First-principles data

Within PBEsol+SOC, Co5CuAl4 [P4/mmm] is found to have a density of electronic states g(E) within roughly 0.2 eV on either side of the Fermi level of 0.718 states/eV per atom, a maximum local spin moment of 0.438 Bohr magnetons and a maximum absolute site-resolved orbital moment m_orb of 0.023 Bohr magnetons.
B1 indium(III) arsenide (under 1 GPa pressure) was studied in rSCAN, where its density of electronic states g(E) within roughly 0.2 eV on either side of the Fermi level equals 0.533 states/eV per atom and its ⟨vF⟩ equals 8.110 10⁵ m/s.
TiSnTaS₆ [R3] (+1.6% isotropic strain within the (0001) plane) was studied in HSE06+D3(BJ), where its density of electronic states g(E) within roughly 0.2 eV on either side of the Fermi level equals 0.154 states/eV per atom, its energy relative to the unstrained structure equals 5.387 meV/atom and its average in-plane normal stress (+ tensile, − compressive) equals 2.649 GPa.
Ti₇Te [Fm3̄m] was studied in rSCAN, where its density of electronic states g(E) within roughly 0.2 eV on either side of the Fermi level equals 1.283 states/eV per atom.